Computed values

diamond-cubic Ge (Fd-3m), Fe on Ge's site, at the measured lattice, charge -2, spin 2, about D2d symmetry, nucleus: Ge with 4 Ge at 2.44 to 2.45 Å, 6.18 Å from the atom with the most spin, mean of 8 alike | r²SCAN on HSE06 geometries | net unpaired spin inside the atomic Voronoi polyhedron 0.015 electrons